Computed values

MS-PBEl run on NbTiMoS6 (P3m1), +2% biaxial strain in the (0001) plane finished: computed band gap = 0.0 eV
DFT-LDA run on Hf2LiN3 (P-3m1, no. 164) finished: volume = 11 Å³ per atom
SevenNet-l3i5 (machine-learned potential) run on VCs2Br4I2 (I4/mmm, no. 139) finished: bulk modulus = 7 GPa
r2SCAN meta-GGA run on Re4V9 (R-3m, no. 166) finished: volume = 14 Å³ per atom